Calculated properties

Within HSE06, tetragonal InSe in P41212 is found to have an onset of the high-absorption region (α ≥ 10/μm) of 2.478 eV, a reflectivity at 589 nm of 24.33 %, a n(589 nm) of 2.947, an optical constant k at λ = 589 nm of 0.003, a n(193 nm) of 1.595 and an optical constant k at λ = 193 nm of 1.555.
Within AK13, tetragonal Zn2Cd2SeTe3 in P-4m2 is found to have an onset of the high-absorption region (α ≥ 10/μm) of 2.820 eV, a reflectivity at 589 nm of 23.78 %, a n(589 nm) of 2.897, an optical constant k at λ = 589 nm of 0.124, a n(193 nm) of 2.059 and an optical constant k at λ = 193 nm of 1.872.
Within TM, monoclinic ordered In0.5Ga0.5Cl3 in C2 is found to have an onset of the high-absorption region (α ≥ 10/μm) of 4.504 eV, a reflectivity at 589 nm of 10.59 %, a n(589 nm) of 1.964, an optical constant k at λ = 589 nm of 0.000, a n(193 nm) of 2.276 and an optical constant k at λ = 193 nm of 0.500.
rhombohedral HfBi2SrO6 in R3 was studied in r2SCAN, where its onset of the high-absorption region (α ≥ 10/μm) equals 3.614 eV, its reflectivity at 589 nm equals 17.04 %, its n(589 nm) equals 2.406, its optical constant k at λ = 589 nm equals 0.000, its n(193 nm) equals 1.929 and its optical constant k at λ = 193 nm equals 1.581.
Within HSE06, InSO3H in P-1 (on the lattice of InSeO3H) is found to have an onset of the high-absorption region (α ≥ 10/μm) of 4.549 eV, a reflectivity at 589 nm of 10.24 %, a n(589 nm) of 1.941, an optical constant k at λ = 589 nm of 0.000, a n(193 nm) of 2.236 and an optical constant k at λ = 193 nm of 0.553.
trigonal Sn2CaS3 in P-3m1 (pressurized to 1.5 GPa) was studied in LDA, where its onset of the high-absorption region (α ≥ 10/μm) equals 1.800 eV, its reflectivity at 589 nm equals 42.02 %, its n(589 nm) equals 4.529, its optical constant k at λ = 589 nm equals 0.821, its n(193 nm) equals 1.040 and its optical constant k at λ = 193 nm equals 1.892.
tetragonal GaCuTe2 in P-4m2 was studied in mBEEF, where its onset of the high-absorption region (α ≥ 10/μm) equals 1.335 eV, its reflectivity at 589 nm equals 30.58 %, its n(589 nm) equals 3.191, its optical constant k at λ = 589 nm equals 0.907, its n(193 nm) equals 1.879 and its optical constant k at λ = 193 nm equals 2.093. Experimentally, GaCuTe2 (I-42d) has a refractive index of 2.83 (at 2480 nm).
Within evGW0@r²SCAN, tetragonal CdK2GeSe4 in I-4 is found to have an onset of the high-absorption region (α ≥ 10/μm) of 3.924 eV, a reflectivity at 589 nm of 14.61 %, a n(589 nm) of 2.237, an optical constant k at λ = 589 nm of 0.000, a n(193 nm) of 2.305 and an optical constant k at λ = 193 nm of 1.228.
TeSe3O8 in Pm (+1% uniaxial strain along [010]) was studied in rev-vdW-DF2, where its onset of the high-absorption region (α ≥ 10/μm) equals 3.677 eV, its reflectivity at 589 nm equals 17.37 %, its n(589 nm) equals 2.429, its optical constant k at λ = 589 nm equals 0.000, its n(193 nm) equals 1.716 and its optical constant k at λ = 193 nm equals 1.610.
Within r2SCAN, tetragonal AlYO2S in P4mm (-2.4% (001) biaxial strain) is found to have an onset of the high-absorption region (α ≥ 10/μm) of 4.801 eV, a reflectivity at 589 nm of 13.69 %, a n(589 nm) of 2.175, an optical constant k at λ = 589 nm of 0.000, a n(193 nm) of 2.872 and an optical constant k at λ = 193 nm of 1.094.
monoclinic Pb6S2SeTe3 in C2/m (+0.75% (001) biaxial strain) was studied in HSE06, where its onset of the high-absorption region (α ≥ 10/μm) equals 1.776 eV, its reflectivity at 589 nm equals 53.26 %, its n(589 nm) equals 6.104, its optical constant k at λ = 589 nm equals 1.333, its n(193 nm) equals 0.857 and its optical constant k at λ = 193 nm equals 1.463.
orthorhombic InAlGa4Y2N8 in Amm2 was studied in r2SCAN, where its onset of the high-absorption region (α ≥ 10/μm) equals 3.292 eV, its reflectivity at 589 nm equals 22.17 %, its n(589 nm) equals 2.773, its optical constant k at λ = 589 nm equals 0.127, its n(193 nm) equals 2.329 and its optical constant k at λ = 193 nm equals 1.644.